Calculated properties

| Crystal | Method | Remark | Reaction barrier measured from the adsorbed reactant [eV] |
|---|---|---|---|
| loss of one H atom from adsorbed CH2CH2OH to the Ru(0001) surface, leaving CHCH2OH* and H* | optB88-vdW//rev-vdW-DF2 | the same calculation in rev-vdW-DF2 missed its lab check | 0.39 |
| the reaction CHCHC(O)CCHC* → CCHC(O)CCHC* + H* on Mo(110) | r2SCAN+rVV10//rev-vdW-DF2 | the same calculation in rev-vdW-DF2 missed its lab check | 0.90 |